Simulation summary

## PdCo2NiGe2(11-20) surface in No. 156, 4.0 Å film
EV93 results
magnetic moment: 0.56 μB/atom

## Fe4Pd4Ni(110) surface in No. 139, 11.4 Å film
HSEsol results
remark: doubtful: the cells may be in different spin or electronic states, so their differences needn't come from the stated change
magnetic moment: 1.72 μB/atom

## BaMnPtO6 in P312, (11-20) surface, 10.2 Å film
LDA+U results
magnetic moment: 0.22 μB/atom

## AmOCl in No. 129
PBEsol+U results
magnetic moment: 2.00 μB/atom

## VRhMn2Se8 in No. 2
BEEF-vdW results
magnetic moment: 0.53 μB/atom

## FePt5 in No. 123
GGA-PBEsol results
magnetic moment: 0.55 μB/atom

## Ni6CoCu2In6 in No. 148
GGA-PBEsol results
magnetic moment: 0.17 μB/atom

## Ni5Cu in No. 123
PBEsol+SOC results
magnetic moment: 0.46 μB/atom

## L21 NbCo2Ga(110) surface, 8.3 Å film
GGA-PBEsol results
magnetic moment: 0.07 μB/atom

## CrMnSe4 in No. 10, atomically thin sheet, 2 layers
HSE06 hybrid DFT results
magnetic moment: 0.87 μB/atom

## CoNiCu(100) surface in No. 129, 3.7 Å film
HSE06 hybrid DFT results
magnetic moment: 0.90 μB/atom

## Fe4Pt3Ni(110) surface in No. 123, 9.4 Å film
SOGGA results
magnetic moment: 1.69 μB/atom

## Ni3Fe3Cu2 in No. 65
AM05 results
magnetic moment: 1.24 μB/atom

## VCrFe5 in No. 107
r2SCAN meta-GGA results
remark: doubtful
magnetic moment: 1.45 μB/atom

## CoCuSn2(11-20) surface in No. 187, 10.0 Å film
r2SCAN meta-GGA results
magnetic moment: 0.34 μB/atom

## RuRh4Pt4, (100) surface slab, about 8 Å thick (on the ordered crystal's own axes), with Co for the outermost Pt
r2SCAN meta-GGA results
magnetic moment: 0.79 μB/atom

## Ce2AuP2O(110) surface in No. 12, 3.9 Å film
GGA-PBEsol results
magnetic moment: 0.16 μB/atom

## clinopyroxene CaFeGe2O6
TM results
magnetic moment: 0.40 μB/atom

## UNi2P2 in I4/mmm, (100) surface, 3.7 Å film
GGA-PBEsol results
magnetic moment: 0.55 μB/atom

## Co2Pt6Ni in Fmmm, (010) surface, 5.6 Å film
r2SCAN meta-GGA results
magnetic moment: 0.89 μB/atom

## Zr3CoAl3Sn2 in No. 189
GGA-PBEsol results
magnetic moment: 0.12 μB/atom

## CoSi in Pnma
r2SCAN+rVV10 results
magnetic moment: 0.23 μB/atom

## Mn2AlSi in P4/mmm
DFT-LDA results
magnetic moment: 0.64 μB/atom

## BaMn3As3(0001) surface in No. 176, 10.2 Å film
optB88-vdW results
magnetic moment: 0.11 μB/atom